Computed values

Cs2PbClBr5 [I4mm] by BLYP (remark: doubtful: it includes the strain energy of another functional's geometry) → formation energy -1.2 eV/atom
La2Ru4ZnGe3 [P-4m2] by hybrid DFT (HSE06) → theoretical band gap 0.0 eV
cerium copper germanide CeCuGe [P63/mmc, #194], +1.6% biaxial strain in the (0001) plane, other dimensions held by DFT (r2SCAN) → theoretical band gap 0.0 eV
cadmium tin nitride CdSnN2 [I-42d, #122] by DFT (r2SCAN) (remark: without LO-TO splitting) → highest zone-center phonon frequency 673 cm-1